Q: What does DFT-r2SCAN give for SrYSb (I4/mmm, No. 139)?
A: The atomic volume is 33.6 Å³/atom.

Q: What does DFT-r2SCAN give for ordered K0.5Na0.5Ta0.5Nb0.5S3 (P1, No. 1)?
A: The atomic volume is 23.3 Å³/atom.

Task: estimate the EAM (force field) result for TaW2Mo (F-43m).
Answer: atomic volume 16.3 Å³/atom

Q: What does MACE-MPA-0 (machine-learned potential) give for Li7Mg5Ni4Ag2 (Cm, No. 8)?
A: The atomic volume is 15.5 Å³/atom.

Task: estimate the DFT-PBEsol result for Sr2OSe (Cmcm).
Answer: atomic volume 24.8 Å³/atom

Task: estimate the DFT-PBEsol result for W3Cu2Al4 (C2/m).
Answer: atomic volume 14.2 Å³/atom

Q: What does r²SCAN+D3(BJ)-ATM give for CuBO2 (I-42d, No. 122)?
A: The atomic volume is 8.0 Å³/atom.

Q: What does DFT-PBEsol give for CrIr3 (Pmmn, No. 59)?
A: The atomic volume is 13.3 Å³/atom.

Task: estimate the DFT-r2SCAN result for Ti2Cr2N3 (Fmmm, No. 69).
Answer: atomic volume 9.7 Å³/atom

Task: estimate the MACE-MPA-0 (machine-learned potential) result for tetragonal perovskite SnTiO3.
Answer: atomic volume 14.7 Å³/atom

Task: estimate the r²SCAN+D3(BJ) result for ordered In0.5Ga0.5S (C2/m, No. 12).
Answer: atomic volume 23.9 Å³/atom

Q: What does SevenNet-0 (machine-learned potential) give for La3N2S (P-3m1, No. 164)?
A: The atomic volume is 20.8 Å³/atom.